rev-vdW-DF2//r²SCAN+rVV10 predicts that the reaction [C6H17N2Si]* + Mo(cht)(CO)3 → [C6H17N2Si]Mo(cht)(CO)2* + CO (Mo(cht)(CO)3 = tricarbonyl(cycloheptatriene)molybdenum) at a full inhibitor layer of bis(dimethylamino)dimethylsilane (bound by SiMe2(NMe2)2 → SiC6H17N2* + ½ H2; 2.0 per nm²) on clean Mo(110) surface (1.54 nm² cell) (remark: not checked against measurements; an unconfirmed saddle) has a transition-state level, with the zero of energy at the separated reactants of 1.23 eV and an activation energy from the adsorbed state of 1.82 eV.
r2SCAN gives tellurium-doped Si3Ge (P-4m2) with [Te_Si] = 1.5×10²¹ cm⁻³ (4.17% of that sublattice) (ordered alloy, periodic array of neutral dopants, site beside 2 Si and 2 Ge, at the undoped r2SCAN lattice, site symmetry mm2, no spin-orbit coupling) (remark: not checked against measurements; another form is close in energy, and other methods may prefer it) an energy shift of the top of the valence band on doping, with the cores of the host atoms lined up of -0.192 eV, a valence-band-edge spectral weight after doping of 92 %, an atom-projected weight of Te at the valence band edge E_V of 5.7 %, an E_C(doped) − E_C(undoped) with the host cores aligned of -0.121 eV, a CBM spectral weight of 89 % and a proportion of the CBM wavefunction residing on Te of 3.9 %.
r²SCAN+rVV10 + SOC gives Te on Se's site in free-standing monolayer 1T-SnSe2 (remark: such values missed their lab check) an E(+2/0) - E_VBM of -0.26 eV, an E_CBM - E(+2/0) of 1.34 eV and an ε(+2/0) vs. vacuum of -6.56 eV.
transition-state theory on r²SCAN+rVV10 gives the reaction [C2H3O2]* + HfCpCl3 → Cl* + [C2H3O2]Hf(C5H5)Cl2 (HfCpCl3 = trichloro(cyclopentadienyl)hafnium) at a full inhibitor layer of acetic acid (bound by AcOH + NH2* → C2H3O2* + NH3; 4.3 per nm²) on a-Si3N4 slab terminated by NH2 (4.3 nm⁻²) and NH (4.3 nm⁻²) (1.16 nm² cell, gas at 10 Pa) (remark: not checked against measurements; from a constrained structure, not a true saddle; its edge-sharing tetrahedra may be unusually reactive; one patch of a glass that a learned potential made; the slab has a lower form; the true top may be higher; with estimated vibrations) a common logarithm of the net per-site reaction rate in s⁻¹ at 150 °C, competition from other reactions ignored of -8.9, a common logarithm of the net per-site reaction rate in s⁻¹ at 250 °C, competition from other reactions ignored of -7.9 and a common logarithm of the net per-site reaction rate in s⁻¹ at 350 °C, competition from other reactions ignored of -7.2.